DFT results

Q: What does HSE03 give for neutral N in an interstitial position (Nᵢ) in PdAu₃Al in C2/m (calculated in a cell of 30 atoms)?
A: The density of states within about 0.4 eV of the Fermi energy is 0.249 states/eV per atom.

Task: estimate the HSE12s result for Sr₃Mg₉Zn₂ in Immm.
Answer: density of states within about 0.4 eV of the Fermi energy 0.505 states/eV per atom

Q: What does SOGGA give for Ca₄Pd₃Ag in Pmm2?
A: The density of states within about 0.4 eV of the Fermi energy is 0.375 states/eV per atom.

Task: estimate the rMGGAC result for a Sn-on-Se substitution (SnSe) in 1T-platinum diselenide (on 1 of 18 sublattice sites).
Answer: density of states within about 0.4 eV of the Fermi energy 0.102 states/eV per atom

Q: What does PBEsol give for In substituting for Bi in Zr2BiAs in P63/mmc (1 in 8)?
A: The density of states within about 0.4 eV of the Fermi energy is 0.445 states/eV per atom.

Task: estimate the HSE12 result for a neutral vacant Pt site (VPt) in NbRh₂Pt in P4/mmm (calculated in a cell of 32 atoms).
Answer: density of states within about 0.4 eV of the Fermi energy 0.419 states/eV per atom

Q: What does r²SCAN give for a Si-on-C substitution (SiC) in niobium gallium carbide MAX phase in P6₃/mmc (on 1 of 8 sublattice sites)?
A: The density of states within about 0.4 eV of the Fermi energy is 0.432 states/eV per atom.

Task: estimate the r²SCAN+SOC result for Ca5Au2Sn in Fmmm.
Answer: density of states within about 0.4 eV of the Fermi energy 0.606 states/eV per atom

Task: estimate the PBEsol result for a neutral Pt vacancy (14-fold site) in Pt3NiAl4 in P4/mmm (32-atom cell).
Answer: density of states within about 0.4 eV of the Fermi energy 0.360 states/eV per atom

Q: What does r²SCAN+SOC give for a neutral native La interstitial (Laᵢ) in La₃Te₂S in P3̄m1 (calculated in a cell of 24 atoms)?
A: The density of states within about 0.4 eV of the Fermi energy is 0.566 states/eV per atom.

Q: What does AM05 give for C15b-type YbCu₄In?
A: The density of states within about 0.4 eV of the Fermi energy is 0.461 states/eV per atom.

Q: What does rVV10 give for a Se-on-Te substitution (SeTe) (5-fold site) in TaCoTe₂ in P2₁/c (on 1 of 16 sublattice sites)?
A: The density of states within about 0.4 eV of the Fermi energy is 0.765 states/eV per atom.

Q: What does HSE12s give for a neutral In-on-Ti antisite (InTi) in Ti₃Rh₂In₃ in P6̄2m (calculated in a cell of 24 atoms)?
A: The density of states within about 0.4 eV of the Fermi energy is 0.389 states/eV per atom.

Task: estimate the HSE06 result for Zn substituting for Ag (site 6 of 8) in Ag8CuIn5 in P3m1 (12.5% Zn).
Answer: density of states within about 0.4 eV of the Fermi energy 0.260 states/eV per atom

Task: estimate the PBEsol result for a Zn-on-Sn substitution (ZnSn) in Cu3Au-type Pt₃Sn (with 25% zinc).
Answer: density of states within about 0.4 eV of the Fermi energy 0.490 states/eV per atom

Q: What does PBEsol give for Zn₃Al in P4/mmm?
A: The density of states within about 0.4 eV of the Fermi energy is 0.311 states/eV per atom.